At the r²SCAN+rVV10 level, C7H6CoN4 (C2/c) shows a K/μ of 3.69, a longitudinal sound velocity vL of 4.04 km s⁻¹, a shear sound velocity of 1.80 km s⁻¹, a Debye sound velocity vD of 2.04 km s⁻¹, a ΘD of 268 K and a κph,min of 0.83 W/m·K.
According to r2SCAN meta-GGA, LaAg6Al2 (P4/mmm) (remark: metallic, and in good metals electrons carry most of the heat) has a K/μ of 3.32, a longitudinal sound velocity vL of 3.93 km s⁻¹, a shear sound velocity of 1.82 km s⁻¹, a Debye sound velocity vD of 2.05 km s⁻¹, a ΘD of 226 K and a κph,min of 0.58 W/m·K.